An O atom (bonded to 3 Ga and 1 Zn; 3.23 Å from the defect) at interstitial H (charge -1; as a hydroxyl; nearest metals Ga at 2.5 Å, Zn at 2.7 Å, In at 3.0 Å, In at 3.2 Å and Zn at 3.6 Å) in InGaZnO4 with an amorphous structure was studied in r²SCAN (remark: not checked against measurements; a learned potential made the glass; metals trap two of the electrons, and in HSE06 such forms are almost never as stable as charge +1; includes a lasting rearrangement of the glass; without the cell's charged background, about 0.2 eV higher per unit of positive charge; with the core hole its sign may differ), where its initial-state chemical shift of the O 1s binding energy from its mean in the defect-free film equals 0.28 eV and its initial-state ΔBE(O 1s) vs. the same atom without the defect equals 0.11 eV.